CoGaGe (P4/nmm), (100) surface, 5.9 Å film by DFT (LDA) => electron work function 4.95 eV